Simulation summary

compound	symmetry	method	result
MoF4	#87	r²SCAN+U+rVV10	largest atomic moment 0.99 μB; magnetisation 0.00 T; lead of parallel spins over the best other order -44 meV per magnetic atom
Ru2VO7	#13	r²SCAN+rVV10	largest atomic moment 0.90 μB; magnetisation 0.00 T; size of the spin polarisation at Fermi level 0.00 %; lead of parallel spins over the best other order -57 meV per magnetic atom